Simulation summary

At the r2SCAN+rVV10 level, polar orthorhombic (Pca21) Hf0.5Zr0.5O2 with Ce on 6.25% of the cation sites (lattice-matched to the polar phase's (111) plane under +1% biaxial strain, own minimum-energy orientation, cation disorder from a single Hf15Zr15Ce2O64 SQS) shows a mean Bader charge of Ce of 2.41 e, a mean Bader charge of Hf of 2.73 e, a mean Bader charge of Zr of 2.69 e and a mean Bader charge of O of -1.35 e.

At the r2SCAN+rVV10 level, P42/nmc tetragonal ZrO2 containing 6.25% cerium on the metal sites (lattice-matched to the polar phase's (001) plane under -1% biaxial strain, own minimum-energy orientation, cation disorder from a single Zr30Ce2O64 SQS) shows a mean Bader charge of Ce of 2.41 e, a mean Bader charge of Zr of 2.70 e and a mean Bader charge of O of -1.34 e.

According to r2SCAN+rVV10, antipolar orthorhombic (Pbca) ZrO2 with Ce on 12.5% of the cation sites, with the dopants filling adjacent cation planes in turn, normal to the polar phase's c axis (stress-free, Zr28Ce4O64 cell) has a mean Bader charge of Ce of 2.41 e, a mean Bader charge of Zr of 2.69 e and a mean Bader charge of O of -1.33 e.

According to r2SCAN+rVV10, polar orthorhombic (Pca21) HfO2 with Ce on 6.25% of the cation sites (lattice-matched to the polar phase's (001) plane under -1% biaxial strain, own minimum-energy orientation, cation disorder from a single Hf30Ce2O64 SQS) has a mean Bader charge of Ce of 2.41 e, a mean Bader charge of Hf of 2.73 e and a mean Bader charge of O of -1.35 e.

At the r2SCAN+rVV10 level, polar orthorhombic (Pca21) HfO2 with Ce on 12.5% of the cation sites ((111) epitaxial film, 0% biaxial strain, alloy modeled by one Hf28Ce4O64 SQS) shows a mean Bader charge of Ce of 2.41 e, a mean Bader charge of Hf of 2.73 e and a mean Bader charge of O of -1.35 e.

At the r2SCAN+rVV10 level, P42/nmc tetragonal Hf0.5Zr0.5O2 containing 12.5% cerium on the metal sites (zero pressure, one Hf14Zr14Ce4O64 SQS) shows a mean Bader charge of Ce of 2.41 e, a mean Bader charge of Hf of 2.74 e, a mean Bader charge of Zr of 2.70 e and a mean Bader charge of O of -1.34 e.

At the r2SCAN+rVV10 level, antipolar orthorhombic Pbca ZrO2 with a cerium cation fraction of 37.5% (zero pressure, one Zr20Ce12O64 SQS) (remark: the antipolar phase is strongly distorted) shows a mean Bader charge of Ce of 2.41 e, a mean Bader charge of Zr of 2.69 e and a mean Bader charge of O of -1.29 e.